a single Co adatom on Cu(100) with In in a quarter of its top layer
functional: transition-state theory on PBEsol with r²SCAN+rVV10's prefactor
remark: not checked against measurements; the adatom is metastable, as it's lower once it enters or rearranges the surface; the added element's arrangement is assumed; the prefactor is assumed, and may be tenfold off
Γ_ex per path for adatom exchange with a surface atom at 25 °C: 1.4e+09 s⁻¹
Γ_ex per path for adatom exchange with a surface atom at 100 °C: 7.3e+09 s⁻¹
Γ_ex per path for adatom exchange with a surface atom at 250 °C: 4.8e+10 s⁻¹
Γ_ex per path for adatom exchange with a surface atom at 400 °C: 1.3e+11 s⁻¹